Calculated properties

At the r2SCAN meta-GGA level, La₂Cu₃SnGe₄ (space group P4̄m2) shows a product of resistivity and electron mean free path along the least favourable axis of 115 ×10⁻¹⁶ Ω m².
According to r²SCAN+rVV10, Tl3Y2PaS6 (space group C2/m) has a magnetization M of 0.12 Bohr magnetons per atom.
According to r²SCAN+rVV10, C₇H₉Cl₄Hg₂NO (space group P1̄) has an electron effective mass mn* (density of states) of 1.3 m_e, a 300 K effective density of conduction-band states NC of 3.7e+19 cm^-3, a spacing of the two lowest CBs of 0.30 eV, a mh of 12 m_e, a m*_DOS,h of 9.9 m_e and an effective density of states in the valence band at room temperature of 7.8e+20 cm^-3.
According to r²SCAN+U+rVV10, NaMnI₄ (space group C2/m) has a magnetization of 0.22 T and a spin polarization P at the Fermi energy of 90 %.
At the r2SCAN meta-GGA level, TiPd₅Zn₄ (space group P4/mmm) shows an electric field gradient (EFG) Vzz at titanium nuclei of 0.29 ×10²¹ V/m², a Ti quadrupolar asymmetry parameter ηQ of 0.00, a modulus of the titanium nuclear quadrupole coupling e²Qq/h of 1.72 MHz and a highest-frequency Ti NQR line of 0.368 MHz.
According to r²SCAN+rVV10, GaSnBr5 (space group Cc) has a hull distance of 53 meV per atom, an atomization energy per atom of 2.82 eV atom⁻¹, a density of 4.05 g/cm^3 and a SOC-corrected formation energy of -0.828 eV atom⁻¹.
According to r2SCAN meta-GGA, Ca₂RuIr₃Si₄ (space group P4̄m2) has a width of the hyperbolic region of 0.00 eV and an average interband ε₂ between 800 and 2500 nm of 32.
According to r²SCAN shifted to the HSE06 gap, CaPuO₄ (space group R3̄m) has a RI (long-wavelength limit) of 2.51, a clamped-ion dielectric permittivity ε(∞) of 6.32, a n(589 nm) of 2.88, a static electronic birefringence of 0.285, a birefringence at 589 nm of 0.659 and an energy at which direct absorption first reaches 1 per micrometre of 2.28 eV.
At the r2SCAN meta-GGA level, Ta2Cr3Mn (space group R-3m) shows a heat of formation of 0.04 eV atom⁻¹.
At the r²SCAN+U level, CoFeO(PO4) (space group Pnma) shows a magnetization M of 0.00 Bohr magnetons per atom.
According to r2SCAN meta-GGA, SrPd₂Al₉ (space group I4₁/amd) has a modulus of the palladium nuclear quadrupole coupling e²Qq/h of 26.5 MHz and a highest-frequency Pd NQR line of 7.18 MHz.
According to r2SCAN meta-GGA, RaSrP6 (space group Cm) has a closest P–P contact distance of 2.18 Å, a Sr–P nearest-neighbor distance of 3.10 Å and a Ra–P nearest-neighbor distance of 3.22 Å.
According to r2SCAN meta-GGA, Co2P (space group Pnma) has a total solar absorptance of an opaque surface of 47 %, a VLT (10 nm film) of 20 % and an average interband ε₂ between 800 and 2500 nm of 33.
At the r2SCAN meta-GGA level, Sc4RuAl (space group C2/c) shows a ħω_p (intraband, unscreened) of 2.16 eV, a lowest of the three principal unscreened plasma energies of 2.03 eV, a lowest bulk plasmon energy of 12.56 eV, a Q_LSP (−ε′/ε″) at 633 nm of 0.12, a total solar absorptance of an opaque surface of 44 % and a VLT (10 nm film) of 32 %.
According to r²SCAN+U, RbWF₆ (space group P1̄) has an elastic constant C44 of 13.1 GPa, an elastic constant C55 of 12.2 GPa, an elastic constant C66 of 12.0 GPa, an elastic constant C14 of 2.0 GPa, an elastic constant C15 of -3.9 GPa and an elastic constant C16 of -3.6 GPa.
According to r²SCAN+U shifted to the HSE06 gap, Co₃V₂O₈ (space group Cmc2₁) has a na(589 nm) of 2.38, a RI at 589 nm (along b) of 2.37 and a refractive index along the c axis at 589 nm of 2.39.
At the r²SCAN+SOC level, C₆H₁₃Cl₂Fe₂NO₁₁ (space group Cc) shows a MAE per unit volume of 0.048 MJ/m³ and a magnetic anisotropy energy (MAE) of 0.058 meV per magnetic atom.
According to r²SCAN+rVV10, C₂₈H₃₀O₂S₂ (space group P1̄) has a heat of formation of -0.10 eV atom⁻¹.
At the r2SCAN meta-GGA level, La3Pd2Si3 (space group Cmcm) shows an occupation n_5d per La atom of 2.0, an occupied La 5d band center relative to the Fermi level of -2.29 eV, an occupation n_4f per La atom of 0.2, an occupied La 4f band center relative to the Fermi level of -1.63 eV, an occupation n_4d per Pd atom of 9.2 and an occupied Pd 4d band center relative to the Fermi level of -3.46 eV.
At the HSE06 hybrid DFT level, SrAg2Se2 (space group P-3m1) shows a calculated energy band gap of 1.50 eV.
At the r²SCAN shifted to the HSE06 gap level, Rb₃SmV₂O₈ (space group P3̄m1) shows a RI (long-wavelength limit) of 1.82, a clamped-ion dielectric permittivity ε(∞) of 3.31, a n(589 nm) of 1.86, a static electronic birefringence of 0.052, a birefringence at 589 nm of 0.055 and an Abbe number (νd) of 30.
According to r2SCAN meta-GGA, LiAgS₄O₁₄ (space group P1̄) has a heat of formation of -1.24 eV atom⁻¹.
According to r2SCAN meta-GGA, Au₄Zn₃In (space group Pmma) has an Au–Zn nearest-neighbor distance of 2.72 Å and an Au–In nearest-neighbor distance of 2.87 Å.
At the r²SCAN+U level, Sr₄CaYCu₄Co₂O₁₄ (space group C2/m) shows a B0 of 123 GPa.
According to r2SCAN meta-GGA, Sc5Pd4Pt (space group P4/mmm) has an elastic constant C11 of 175 GPa, an elastic constant C12 of 104 GPa, an elastic constant C13 of 102 GPa, an elastic constant C33 of 176 GPa, an elastic constant C44 of 45.9 GPa and an elastic constant C66 of 46.6 GPa.
According to r2SCAN meta-GGA, Nb₈Ga (space group Fmmm) has an ε2^inter(0.5 eV) of 172, an ε2^inter(0.75 eV) of 113, an ε2^inter(1 eV) of 78, an ε2^inter(1.25 eV) of 54, an ε2^inter(1.5 eV) of 38 and an ε2^inter(2 eV) of 23.
According to r2SCAN meta-GGA, La3NiZn2 (space group Pnma) has a mean La Bader volume of 26.1 Å^3, a mean Ni Bader volume of 20.7 Å^3 and a mean Zn Bader volume of 26.5 Å^3.
At the r2SCAN meta-GGA level, TiPdAuIn (space group F4̄3m) shows a mean Ti Bader volume of 10.6 Å^3, a mean Pd Bader volume of 19.6 Å^3, a mean Au Bader volume of 22.2 Å^3 and a mean In Bader volume of 16.3 Å^3.
At the r²SCAN+rVV10 shifted to the HSE06 gap level, FrAgPaS₃ (space group Cmcm) shows a RI (long-wavelength limit) of 2.19, a clamped-ion dielectric permittivity ε(∞) of 4.82, a n(589 nm) of 2.28, a static electronic birefringence of 0.160, a birefringence at 589 nm of 0.202 and an energy at which direct absorption first reaches 1 per micrometre of 2.66 eV.
According to r2SCAN meta-GGA, Y₂UAs₃ (space group I4/mmm) has a magnetization of 0.21 T and a spin polarization P at the Fermi energy of 48 %.
According to r2SCAN meta-GGA, Zr₂V₃Ir (space group R3̄m) has a closest V–V contact distance of 2.59 Å, a V–Ir nearest-neighbor distance of 2.60 Å and a Zr–Ir nearest-neighbor distance of 3.04 Å.
At the r2SCAN meta-GGA level, Ta₅Mn (space group P4/mmm) shows an ε2^inter(0.5 eV) of 87, an ε2^inter(0.75 eV) of 37, an ε2^inter(1 eV) of 20, an ε2^inter(1.25 eV) of 21, an ε2^inter(1.5 eV) of 25 and an ε2^inter(2 eV) of 22.